We ran r²SCAN on TmAgPb in P-62m and found that its colour CIELAB (L*) is 77, its colour CIELAB (a*) is -1, its colour CIELAB (b*) is -2 and its colour CIELAB (C*) is 3. We ran r²SCAN on NiSn3 in P63/m and found that its shear modulus is 34.0 GPa, its Young's modulus is 86.8 GPa, its Poisson ratio is 0.28, its density is 7.90 g/cm³, its hydrostatic bulk modulus is 64.9 GPa and its universal anisotropy index is 0.16. We ran r2SCAN+U+rVV10 on Mg3MnCl8 in R-3m and found that its mean Bader charge (Mg) is 1.74 e, its mean Bader charge (Mn) is 1.45 e and its mean Bader charge (Cl) is -0.83 e. We ran r²SCAN on YRhO3 in Cmcm and found that its electron mass (along a) is 1.0 m_e, its electron mass (along b) is 1.2 m_e and its electron mass (along c) is 8.6 m_e. We ran r²SCAN on Y4Pd15Bi in P4/mmm and found that its reflectance (450 nm) is 57 %, its reflectance (550 nm) is 50 %, its reflectance (633 nm) is 47 % and its reflectance (650 nm) is 46 %. When Ba2CeUO6 in C2/m is calculated with r2SCAN+U, the sizes of spin moments (with spin-orbit coupling, Ce) is 0.93 μB and the sizes of spin moments (with spin-orbit coupling, U) is 0.85 μB. When Tl2InVCl6 in P-1 is calculated with HSE06, the sizes of the largest moments within atomic spheres (V) is 1.75 μB. We ran r²SCAN on LuIrGe in Pnma and found that its electrons per atom (filled shells, Lu 5d) is 2.2, its band centre from the Fermi level (filled shells, Lu 5d) is -3.09 eV, its electrons per atom (filled shells, Lu 4f) is 14, its band centre from the Fermi level (filled shells, Lu 4f) is -4.72 eV, its electrons per atom (filled shells, Ir 5d) is 8.0 and its band centre from the Fermi level (filled shells, Ir 5d) is -3.04 eV.